{"compound": "V_Si near the Al₂O₃/4H-SiC(0001) interface", "system": "distance 3.3 Å into the 4H-SiC layer from interface 1, 4H-SiC Si-face (0001) / Al₂O₃, site with 4 bonds to C", "method": "HSE06 hybrid DFT", "remark": "one site in one model; the defect moves or rebonds away from this site; this method missed its lab check", "vertical transition level for charge +2 to +1 above the VBM of 4H-SiC [eV]": 1.81, "E(q = +1, geometry of q = +2) − E(q = +1, relaxed geometry) [eV]": 0.43, "vertical transition level for charge +1 to +2 above the VBM of 4H-SiC [eV]": 0.94, "E(q = +2, geometry of q = +1) − E(q = +2, relaxed geometry) [eV]": 0.45, "total mass-weighted displacement, +2/+1 [amu^½ Å]": 1.1}
{"compound": "interstitial O near the SiO₂/4H-SiC interfaces on both polar faces", "system": "Si-face 4H-SiC(0001)/SiO₂ interface 1, 7.2 Å on the 4H-SiC side, 1 C + 2 Si coordination for charge +2, 4 Si coordination for charge -2", "method": "HSE06 hybrid DFT", "remark": "one site in one model; its depth differs with its charge; this method missed its lab check; includes rebonding", "vertical transition level for charge +1 to 0 above the VBM of 4H-SiC [eV]": 1.96, "E(q = 0, geometry of q = +1) − E(q = 0, relaxed geometry) [eV]": 1.70, "total mass-weighted displacement, +1/0 [amu^½ Å]": 10.3}